r2SCAN on HSE06 geometries gives Al-site Sc in sapphire (aluminum oxide) (charge -1, spin 1/2, about C1 symmetry, nucleus: Al with 6 O at 1.84 to 2.00 Å, 2.85 Å from the atom with the most spin) (remark: the isotropic part lacks core polarization) an isotropic component of the aluminum-27 hyperfine interaction of 15.0 MHz and a b(²⁷Al) = (A∥ − A_iso)/2 of 0.51 MHz.

PBEsol on HSE06 geometries predicts that Al-site Mg adjacent to Al-site Ca in 2H-aluminum nitride (charge +1, spin 3/2, about Cs symmetry, nucleus: Al with 4 N at 1.86 to 1.90 Å, 5.24 Å from the atom with the most spin, mean of 2 alike) (remark: a state with opposed spins is lower; the ground state is unsure; the isotropic part lacks core polarization) has an isotropic component of the aluminum-27 hyperfine interaction of -5.95 MHz and a b(²⁷Al) = (A∥ − A_iso)/2 of 0.17 MHz.